DFT results

amorphous indium-zinc oxide (1:2 In:Zn), O atom (bonded to 4 Zn; 3.78 Å from the defect) at interstitial H (charge -1; as H on metal; nearest metals Zn at 1.7 Å, Zn at 1.7 Å, Zn at 1.8 Å, Zn at 2.8 Å and In at 3.2 Å) / DFT (r2SCAN) (remark: such values missed their lab check; a learned potential made the glass; it may ionize in a larger cell; usually not the lowest form at this charge) / ¹⁷O quadrupole coupling constant (C_Q): -1.05 MHz / quadrupolar asymmetry parameter ηQ: 0.12
the gas-phase dissociative electron attachment e⁻ + ScMe2 → ScMe + CH3⁻ / CCSD(T)//ωB97X-D3(BJ) (remark: not checked against measurements) / thermochemical threshold at 0 K: 2.45 eV
CsCl-type CdY, r2SCAN structure / HSE06 + Boltzmann transport with a constant mean free path (remark: not checked against measurements) / Δρ⊥/ρ0 (orbital, averaged over three axes, Bλ = 100 T·nm): 1.3 % / Δρ⊥/ρ0 (orbital, averaged over three axes, Bλ = 1000 T·nm): 23 % / orbital Δρ∥/ρ0 averaged over three axes at Bℓ = 100 T·nm: 0.24 % / orbital Δρ∥/ρ0 averaged over three axes at Bℓ = 1000 T·nm: 4.8 %
wurtzite GaN with Be on 2.08% of the cation sites and O on 2.08% of the anion sites, stress-free, one quasi-random Ga47BeN47O cell, uniform polarization reversal through the layered hexagonal structure / DFT (r2SCAN) (remark: not checked against measurements) / ferroelectric switching energy barrier: 482.1 meV per formula unit / energy of the switched state referenced to the as-built state, dopants staying on the same sites: 0.0 meV per formula unit / spontaneous polarization Ps (half the switched charge along c): 133.1 μC cm⁻²
loss of one O atom from adsorbed MoO₃ to the Mo(110) surface, leaving MoO₂* and O* / rev-vdW-DF2 (remark: this method puts whole depositions too far uphill) / ΔE_rxn (species adsorbed separately): -0.80 eV
a-In–Ga–Zn–O with cation ratio In:Ga:Zn = 2:1:2, In atom (bonded to 5 O; to 6 O without the defect; 2.60 Å from the defect) at an O vacancy holding two H (charge 0; as two H on metals; the missing O was bonded to 2 In, 1 Ga and 1 Zn; nearest metals Zn at 1.9 Å, In at 2.2 Å, Ga at 2.3 Å, In at 2.6 Å and Zn at 3.1 Å) / DFT (r2SCAN) (remark: such values missed their lab check, which had only other elements; a learned potential made the glass; includes a lasting rearrangement of the glass) / indium-115 quadrupolar coupling C_Q: 162 MHz / quadrupolar asymmetry parameter ηQ: 0.87
polar orthorhombic (Pca21) ZrO2 with Sr on 3.12% of the cation sites and compensating vacancies on 1.56% of the O sites, (001) film at 0% biaxial strain, one quasi-random Zr31SrO63 cell / r²SCAN+rVV10 / volume per cation site: 34.15 Å3 / mean polar shift of the anions from ideal fluorite positions: 0.281 Å / mean of the two in-plane normal stresses (positive in tension): 0.0 GPa
Ru substituting for Zr in amorphous Ru₅₀Zr₅₀, mean over sites / DFT (r2SCAN) (remark: not checked against measurements; a learned potential made the glass; only 1 site gave a value) / E_f of the substitutional defect relative to bulk Ru and bulk Zr: 1.95 eV
B-tantalum pentoxide, substitutional Mn impurity at the Ta site / r²SCAN with HSE06 band edges (remark: less sure for a partly filled d or f shell; the carriers may be the host's own; a charge may not be stable; the host's gap is unsure; this method missed its lab check) / (2+/1+) CTL above the VBM: 0.53 eV / (2+/1+) CTL below the CBM: 4.21 eV
wurtzite gallium nitride, substitutional Rh impurity at the Ga site, charge +2, no free-carrier scattering, 1e20 defects/cm³ / HSE06 (partly with r²SCAN force constants) + T-matrix and Boltzmann transport (remark: the same calculation in r2SCAN missed its lab check on dopants that give free carriers; the defect's scattering is probably a little low; from a small supercell, whose images affect the defect strongly) / mean defect-induced phonon scattering rate at 1 THz: 0.030 ns⁻¹ / mean defect-induced phonon scattering rate at 1.5 THz: 0.18 ns⁻¹ / mean defect-induced phonon scattering rate at 2 THz: 0.74 ns⁻¹ / mean defect-induced phonon scattering rate at 3 THz: 13 ns⁻¹ / mean defect-induced phonon scattering rate at 4 THz: 88 ns⁻¹ / mean defect-induced phonon scattering rate at 6 THz: 55 ns⁻¹
the aqueous cleavage of the Ge-O bond of Ge(OH)2F-OGe(OH)3 (a cluster model of GeO2) by H3PO4, 3 further explicit waters, etchant at 1 mol/L, associative path / r²SCAN-D4/SMD//B3LYP-D4 (remark: this method missed its lab check) / ΔG‡ at 25 °C (maximum rise in G from the reactants or any prior minimum): 45.0 kJ mol⁻¹ / per-bond log10 TST rate (rate in s⁻¹) for 1 M etchant at T = 25 °C: 4.9
monoclinic zirconia (P2₁/c, No. 14), Zr monovacancy, charge -1, spin 1/2, about C1 symmetry, nucleus: Zr with 7 O at 1.92 to 2.75 Å, 2.75 Å from the atom with the most spin / hybrid DFT (HSE06) (remark: the state is in doubt; the isotropic part lacks core polarization) / anisotropic component (A∥ − A_iso)/2 of the ⁹¹Zr hyperfine tensor: 0.09 MHz
h-boron nitride (P6₃/mmc, No. 194), substitutional Re impurity at the B site, with the pure elements as reservoirs / rev-vdW-DF2 with HSE06 band edges (remark: not converged with the cell's size; not checked against measurements) / defect formation energy at mid-gap: 8.16 eV / favoured charge state with the Fermi energy at the middle of the band gap: 0.00 e
the gas-phase dissociative ionization e⁻ + InCl2Br → InCl2⁺ + Br + 2 e⁻ / ωB97M-V//ωB97X-D3(BJ) (remark: not checked against measurements) / thermochemical threshold at 0 K: 11.22 eV
clean NiSi(010) slab (Miller indices referred to the Pnma cell with b shortest), C atom (in C3H9Si; bonded to 3 H and Si; one of 3 alike) of reacted SiMe3Cl (split into C3H9Si (on Si) and Cl (on Si)), coverage 0.89 per nm² / PBEsol ΔSCF on r²SCAN+rVV10 geometries (remark: its lab check passed, but had no case like this; the thin slab distorts; the surface is metastable, as it has a lower form; other products may be lower) / Fermi-referenced C 1s XPS binding energy calibrated to a single measured peak: 283.63 eV
reaction Al(hfac)(CH3)* → Al(hfac)* + CH3* on Rh(111), hfac: hexafluoroacetylacetonate / harmonic transition-state theory on optB88-vdW//rev-vdW-DF2 (remark: the same calculation in rev-vdW-DF2 missed its lab check on barriers) / log10 of the forward rate constant in s⁻¹ at 200 °C: 4.8 / log10 of the forward rate constant in s⁻¹ at 300 °C: 6.0 / log10 of the forward rate constant in s⁻¹ at 400 °C: 6.9 / 300 °C reverse rate constant per site at unit coverages, log10(k/s⁻¹): 11.5
Zn2SnO4 (P4122), Er on Zn's site, on the 4c site with 4 O neighbours at a mean 1.99 Å / DD-RSH-CAM / nearest-neighbor Er-O distance (charge state +1): 2.10 Å / displacement of Er from the lattice site in charge state +1: 0.01 Å
dissociative attachment process e + CFCl₂ → Cl + CFCl⁻ in the gas phase / ωB97M-V//ωB97X-D3(BJ) (remark: not checked against measurements) / thermochemical threshold at 0 K: 1.49 eV
C15 Rh₂Lu, r2SCAN structure / LAK / mean Fermi velocity vF: 4.63 ×10⁵ m/s
methylated a-SiO₂ representing SiOCH, with surface densities of 2.8 nm⁻² for Si-CH₃ and 1.4 nm⁻² for OH, reaction HCOOH → O2CH* + H* (by O-H scission, opening one of the surface's Si-O bonds), 1.45 nm² cell, gas at 10 Pa / transition-state theory on r²SCAN+rVV10 (remark: this method missed its lab check on sticking probabilities; one patch of a glass that a learned potential made; the slab may have a lower form; with estimated vibrations) / log10 of the attempt frequency for reaction from the adsorbed state in s⁻¹ at 250 °C: 11.4 / log10 of the surface reaction rate constant relative to the adsorbed state, k in s⁻¹, T = 250 °C: -4.4
the gas-phase abstraction SiH4 + Cl → SiH3 + HCl / PBE0-D3(BJ)//ωB97X-D3(BJ) / heat of reaction ΔH at 298 K: -56.7 kJ mol⁻¹
Ca and Ti co-doped wurtzite GaN (16.7% and 16.7% of cation sites, respectively), stress-free, one quasi-random Ga32Ca8Ti8N48 cell, single domain / DFT (r2SCAN) (remark: not checked against measurements) / C11: 259 GPa / C12: 125 GPa / C13: 106 GPa / C33: 240 GPa / C44: 69 GPa
amorphous Ga₂O₃, O atom (bonded to 3 Ga; 3.36 Å from the defect) at interstitial H (charge -1; as a hydroxyl; nearest metals Ga at 2.3 Å, Ga at 2.5 Å, Ga at 2.6 Å, Ga at 2.9 Å and Ga at 3.2 Å) / DFT (r2SCAN) (remark: not checked against measurements; a learned potential made the glass; metals trap two of the electrons, and in HSE06 such forms are almost never as stable as charge +1; includes a lasting rearrangement of the glass; without the cell's charged background, about 0.2 eV higher per unit of positive charge; with the core hole its sign may differ) / initial-state O 1s core-level binding energy shift relative to the O average in the defect-free film: 0.21 eV / O 1s binding energy shift in the initial-state approximation, relative to the same atom without the defect: 0.19 eV
NO adsorbed on Ru(101̄1), 0.93 nm² cell / rev-vdW-DF2 / work function for an areal density of 11.9 adsorbates per nm²: 6.55 eV / mean net charge per adsorbate from Bader analysis, coverage 11.9 per nm²: -0.41 e / work function for an areal density of 13.0 adsorbates per nm²: 6.50 eV / mean net charge per adsorbate from Bader analysis, coverage 13.0 per nm²: -0.40 e / work function for an areal density of 15.1 adsorbates per nm²: 6.42 eV / mean net charge per adsorbate from Bader analysis, coverage 15.1 per nm²: -0.40 e
gaseous TaCl4(NH2), name: amidotetrachlorotantalum / ωB97M-V//ωB97X-D3(BJ) / contribution of tantalum 5d atomic orbitals to the molecular orbital holding the excess electron in the relaxed anion: 72 % / contribution of chlorine 3p atomic orbitals to the molecular orbital holding the excess electron in the relaxed anion: 17 % / contribution of hydrogen 1s atomic orbitals to the molecular orbital holding the excess electron in the relaxed anion: 4 % / added-electron orbital character not attributable to occupied free-atom shells (geometry-optimized anion): 7 % / root-mean-square radius of the excess electron's orbital at the optimized anion geometry: 1.7 Å
dissociative electron attachment to gas-phase NS yielding S⁻ and N / r²SCAN-D4//ωB97X-D3(BJ) (remark: not checked against measurements) / thermochemical threshold at 0 K: 2.69 eV
aqueous cleavage of the Hf-N bond of Hf(NH2)3-NHHf(NH2)3 (a cluster model of a nitrogen-rich nitride of Hf) by HF with H3O⁺, 3 further explicit waters, etchant at 1 mol/L, its parts already together, a path on which the metal first binds the new group / PBE0-D3(BJ)/SMD//B3LYP-D4 (remark: this method missed its lab check; includes the metal's uptake of water; the metal may hold too few waters; forms with a further bridge, which can be much lower, were left out) / G(reactant complex) − G(separated reactants) at 25 °C: -565.3 kJ mol⁻¹ / ΔG of TS1 for Hf-F bond formation at 25 °C with respect to the separate reactants: -540.5 kJ mol⁻¹ / ΔG(INT) relative to isolated reactants (bond unbroken, new metal-bound group other than H₂O, T = 25 °C): -619.0 kJ mol⁻¹ / G(TS2) − G(separated reactants) for the Hf–N bond-breaking step at 25 °C: -577.7 kJ mol⁻¹ / Gibbs free energy change from the separated reactants to the product complex at 25 °C: -612.3 kJ mol⁻¹
amorphous gallium-zinc oxide (1:5 Ga:Zn), O atom (bonded to 4 Zn; 3.57 Å from the defect) at an O vacancy (charge +2; the missing O was bonded to 4 Zn; nearest metals Zn at 2.1 Å, Zn at 2.3 Å, Zn at 2.3 Å, Zn at 2.4 Å and Zn at 2.9 Å) / DFT (r2SCAN) (remark: such values missed their lab check; a learned potential made the glass) / ¹⁷O quadrupole coupling constant (C_Q): -1.24 MHz / quadrupolar asymmetry parameter ηQ: 0.45
aqueous-phase deprotonation reaction [AlCl(H₂O)₅]²⁺ → [AlCl(OH)(H₂O)₄]⁺ + H⁺ / DLPNO-CCSD(T)/CBS//B3LYP-D4 plus ωB97M-V/SMD solvation with no outer waters and a literature proton hydration energy (remark: the same calculation in ωB97M-V/SMD missed its lab check; the method's mean absolute error on like measurements is 4.4 log units) / −log₁₀ Ka (T = 25 °C): 0.4
cubic SiC (3C, F-43m) with 3.12% of the silicon atoms replaced by nitrogen (1.5×10²¹ cm⁻³), periodic array of neutral dopants, at the undoped r2SCAN lattice, site symmetry 3m, no spin-orbit coupling / TASK on r²SCAN geometries (remark: not checked against measurements; the valence band edge is ill-defined) / calculated mean energy of the in-gap dopant band (minority spin, VBM = 0): 0.40 eV / calculated lower edge of the minority-spin impurity band in the gap relative to the VBM: 0.08 eV / calculated upper limit of the minority-spin band of impurity gap states above the valence-band maximum (VBM): 0.62 eV / minority-spin in-gap impurity band filling: 100 % / projection of the spin-down (minority) in-gap impurity band onto the N atom: 20 % / percentage of the dopant-induced minority-spin band in the gap residing on the atoms next to nitrogen: 26 %
H adsorbed on free-standing single-layer GaSe / hybrid DFT (HSE06) (remark: the same atoms are lower as another defect; one charge is never the lowest in HSE06 (negative U); such values missed their lab check) / (1+/0) CTL above the VBM: 1.85 eV / (1+/0) CTL below the CBM: 1.00 eV / CTL (+1/0) w.r.t. vacuum: -4.46 eV / (0/1-) CTL above the VBM: 1.76 eV / (0/1-) CTL below the CBM: 1.09 eV / CTL (0/-1) w.r.t. vacuum: -4.56 eV
RuAl (Pm-3m), antiphase boundary on (110), with a shift of 1/2[1-11], after sliding sideways from the ideal structure, under 2% tensile biaxial strain in the plane / DFT (r2SCAN) (remark: this method missed its lab check) / fault energy per unit area: 656 mJ/m²